Computed values

We ran LDA on monoclinic MnN2Se2 [C2/m, no. 12] (ferromagnetic alignment) and found that its density of states within about 0.4 eV of the Fermi level is 0.286 states/eV per atom, its spin polarisation near the Fermi level is -36.81 % and its largest spin moment on one atom is 2.626 μB.
We ran r²SCAN on monoclinic CuNCO [Cm, no. 8] (uniaxially strained by +3.6% along [010], zero transverse strain) and found that its mean distance to the nearest neighbour is 1.371 Å, its shortest distance from O to its first shell of neighbours is 1.176 Å and its longest distance from O to its first shell of neighbours is 1.194 Å.
When tetragonal Y6Ga2CN [P4/mmm, no. 123] is calculated with GGA-PBEsol, the density of states within about 0.2 eV of the Fermi level is 0.307 states/eV per atom.
We ran HSE06 on orthorhombic RaAg2SiS4 [I222, no. 23] ([010]–[001] shear strain: +3.6%) and found that its calculated band gap is 2.05 eV.
When trigonal ZrPt4Se8Te2 [P3m1, no. 156] is calculated with HSE06+D3(BJ), the calculated band gap is 0.00 eV.
When MgTl2P2 [P63/mmc] is calculated with HSE06 (remark: doubtful: it includes the strain energy of another functional's geometry), the energy of formation is -0.06 eV per atom.
We ran HSE06 on C9Fe3O9Te2 [P-1] (at 1 GPa) (remark: doubtful) and found that its hole mass (harmonic mean over directions) is 4.121 m_e.
When cubic Laves phase Au2Pb (-1.5% biaxial strain parallel to (001)) is calculated with GGA-PBEsol (remark: without LO-TO splitting), the top optical phonon is 190 cm⁻¹.
We ran r²SCAN on tetragonal NbWGe [P4/nmm, no. 129] and found that its density is 11.71 g/cm³, its mean distance to the nearest neighbour is 2.659 Å, its lattice constant a is 3.745 Å, its lattice constant c is 7.062 Å and its mean distance from the Nb site to its 5 nearest neighbours is 2.681 Å.
We ran GGA-PBEsol on hexagonal CaLiBi [P6_3/mmc, no. 194] (remark: without LO-TO splitting) and found that its top optical phonon is 379 cm⁻¹.
We ran GGA-PBEsol on rhombohedral Sc5SeP4 [R-3m, no. 166] and found that its lowest optical phonon at the zone centre (negative if imaginary) is 95.71 cm⁻¹.
We ran HSE06 on monoclinic MoCuCo [P2_1/m, no. 11] and found that its calculated band gap is 0.00 eV.
When trigonal Pt5Se8Te2 [P3m1, no. 156] is calculated with rev-vdW-DF2, the volume is 21.4 Å³ per atom.
We ran HSE06 on NpAu2Si2 [I4/mmm] and found that its calculated band gap is 0.00 eV.
We ran SevenNet-l3i5 (machine-learned potential) on triclinic V8O15 [P-1, no. 2] (ε_[010] = +0.75%, uniaxial) and found that its energy relative to the unstrained cell is 0.293 meV/atom and its uniaxial stress, positive in tension is 1.341 GPa.
We ran HSE06 on orthorhombic BaZnAlGa2 [Imm2, no. 44] and found that its calculated band gap is 0.00 eV.
We ran HSE06 on tetragonal CaLiGa3 [I-4m2, no. 119] (ε_[100] = -3%, uniaxial) and found that its volume is 19.6 Å³ per atom.
We ran rVV10+SOC on A-type cerium(III) oxide and found that its net moment is 0.39 μB per atom.
We ran r²SCAN on monoclinic LiCdInSe3 [Cm, no. 8] (remark: doubtful) and found that its hole mass (harmonic mean over directions) is 0.463 m_e.
We ran MACE-MPA-0 (machine-learned potential) on tetragonal Rb2MnBr4 [I4/mmm, no. 139] (remark: not the ground state) and found that its energy of formation is -1.51 eV per atom.
When WCoRu3 [Cm] is calculated with r²SCAN, the lattice constant a is 8.417 Å, the lattice constant b is 3.764 Å, the lattice constant c is 5.959 Å, the density is 13.52 g/cm³, the mean distance to the nearest neighbour is 2.598 Å and the β of the conventional cell is 134.7 °.
When orthorhombic Nb2MoAs6 [C222, no. 21] is calculated with mBEEF, the calculated band gap is 0.00 eV.
When rhombohedral RuPd2Si4 [R-3m, no. 166] is calculated with LDA, the density of states within about 0.2 eV of the Fermi level is 0.366 states/eV per atom.
When monoclinic CuAgAl2S3Te [Cm, no. 8] is calculated with PBEsol+D3(BJ), the calculated band gap is 0.87 eV.